Simulation summary

ZnSe, bismuth substituting for selenium by DD-RSH-CAM -> distance from the Bi atom to its nearest neighbour, Zn (charge +3) 2.75 Å, displacement of the Bi atom from the lattice site (charge +3) 1.14 Å, distance from the Bi atom to its nearest neighbour, Zn (charge +1) 2.67 Å, displacement of the Bi atom from the lattice site (charge +1) 0.07 Å, distance from the Bi atom to its nearest neighbour, Zn (charge 0) 2.60 Å, displacement of the Bi atom from the lattice site (charge 0) 0.06 Å